Simulation summary

Crystal, Symmetry, System, Method, Cubic forces at classical thermal displacements percent of harmonic, Four phonon percent of heat carrying phonons scattering, Tunnelling percent of conductivity
potassium neodymium iridium oxide K₂Nd₂IrO₇, "R3̄c, #167", temp. 300 K, r2SCAN, 16, 12, 11
La₂NI₃, "C2/m, #12", temp. 600 K, r2SCAN+rVV10, 23, 11, 19
high-temperature clinoenstatite (magnesium metasilicate), -, temp. 300 K, r2SCAN, 13, 7, 7
scheelite scandium vanadate, -, temp. 300 K, r2SCAN, 14, 4, 13
SrGe(BO₃)₂, "R3̄, #148", temp. 300 K, r2SCAN, 13, 6, 3
strontium platinum nitride Sr₂PtN₂, "I4/mmm, #139", temp. 300 K, r2SCAN, 21, 10, 1
GeNb2O6, R3m, at 300 K, r2SCAN, 15, 11, 32
calcium magnesium tungstate, "P2₁/c, #14", temp. 300 K, r2SCAN, 15, 7, 10
potassium calcium uranium oxide K₃Ca₂UO₆, "C2/m, #12", temp. 300 K, r2SCAN+U, 17, 6, 5
BaSi₂As₂, "P4₂mc, #105", temp. 300 K, r2SCAN+rVV10, 18, 6, 5
B6O, Cmcm, at 600 K, r2SCAN, 16, 3, 2
digallium pentatelluride, "I4/m, #87", temp. 300 K, r2SCAN+rVV10, 18, 7, 2